DFT results

1. tetragonal ZnTe [#136], [110], [001] shear strain component = +1.5%: r2SCAN median optical transition energy E_med 4.731 eV, energy relative to the unstrained structure 0.360 meV per atom, stress in shear 0.282 GPa
2. cubic TlYbF3 [#221]: HLE17 (remark: 4f levels left out) median optical transition energy E_med 9.594 eV
3. orthorhombic Cu2ZnSiS4, [001] axis strained by +1.5%, remaining dimensions unchanged: PBEsol median optical transition energy E_med 5.344 eV, energy relative to the unstrained structure 1.992 meV per atom, applied uniaxial stress (σ > 0 for tension) 2.577 GPa
4. monoclinic SO3 [#14]: r2SCAN+D3(BJ) median optical transition energy E_med 11.61 eV
5. monoclinic TeSe3O8 [#6], uniaxially strained by +1% along [010]: HSE06+BSE median optical transition energy E_med 6.428 eV
6. orthorhombic Cd2La3YO8 [#38]: r2SCAN median optical transition energy E_med 7.699 eV
7. Zn3Al2S5Se [R3]: r2SCAN median optical transition energy E_med 6.883 eV
8. BaSrO4 [C2/m], at 4 GPa: r2SCAN median optical transition energy E_med 10.67 eV
9. CuAlSnSe4 [I-4]: PBEsol median optical transition energy E_med 3.541 eV
10. monoclinic Mg3ZnS3Te [#6]: TASK median optical transition energy E_med 8.157 eV
11. hexagonal LiO, [1-100] axis strained by +1.5%, remaining dimensions unchanged: PBEsol median optical transition energy E_med 9.236 eV, energy relative to the unstrained structure 0.626 meV per atom, applied uniaxial stress (σ > 0 for tension) 2.492 GPa
12. cubic Ba2ZnMoO6 [#225]: r2SCAN median optical transition energy E_med 7.272 eV
13. cubic Rb2AgBiF6 [#225]: PBEsol median optical transition energy E_med 7.902 eV
14. trigonal SnGeIn2O5 [#156]: rev-vdW-DF2 median optical transition energy E_med 3.242 eV
15. tetragonal BaCu2GeS4 [#121]: r2SCAN median optical transition energy E_med 5.565 eV
16. WPb3S4Se4 [R3m]: mBEEF median optical transition energy E_med 2.112 eV
17. LuBiC3N6 [R3]: LAK median optical transition energy E_med 6.074 eV
18. monoclinic MgCu2SiTe3S [#7]: mBJ median optical transition energy E_med 4.773 eV
19. rhombohedral Al4Si3GeO14 [#166], using the Sc4Si3GeO14 cell parameters: PBEsol median optical transition energy E_med 10.15 eV
20. 8H-SiC: G0W0+BSE median optical transition energy E_med 7.444 eV
21. trigonal Ca3Ga3Sn2VO14 [#150]: r2SCAN median optical transition energy E_med 7.196 eV
22. BiTaO4 [Cmcm]: r2SCAN median optical transition energy E_med 7.646 eV
23. Cs2ReF6 [P-3m1]: PBEsol median optical transition energy E_med 11.96 eV
24. trigonal PtTl2F6 [#164]: PBEsol median optical transition energy E_med 6.846 eV
25. orthorhombic PbSiO3 [#59]: HSE06+BSE median optical transition energy E_med 6.888 eV
26. monoclinic NaZrPO5 [#15], (001)-plane biaxial strain: +3.6%: PBEsol median optical transition energy E_med 9.121 eV, energy relative to the unstrained structure 14.88 meV per atom, mean in-plane stress (negative in compression) 5.251 GPa
27. orthorhombic Ga4Al4P5As3 [#25], at 8 GPa: PBEsol median optical transition energy E_med 4.559 eV
28. orthorhombic Mg4SSe2Te [#40]: DD-r2SCANH median optical transition energy E_med 7.694 eV
29. rhombohedral ZnGa2SnO6 [#146]: HSE06+BSE median optical transition energy E_med 8.962 eV
30. monoclinic KO2I [#15]: PBEsol median optical transition energy E_med 6.628 eV
31. tetragonal LuScCu2O2Se2 [#99]: mBJ median optical transition energy E_med 5.928 eV
32. orthorhombic Nb2S5 [#62]: Hartree-Fock median optical transition energy E_med 10.55 eV